Calculated properties

1. α-cristobalite SiO2 cut along the (101) plane and hydroxylated to 4.9 Q³ Si–OH groups per nm², etch step (*O)3SiF + HF(g) + H2O(g) → (*O)2SiF2 + *OH + H2O(g) (HF breaking the Si-O back bond, with H2O as the proton's relay; biaxially strained by +2%), simulation box with 1.70 nm² in-plane area: HSE06-D3(BJ)//r2SCAN+rVV10 with a CCSD(T) cluster correction (remark: not checked against measurements) co-adsorption energy of the two reactant molecules (negative if bound) -1.18 eV, net energy change from isolated reactants to isolated products 0.03 eV, reaction energy ΔEr (free reactants to adsorbed products, desorption excluded) -0.51 eV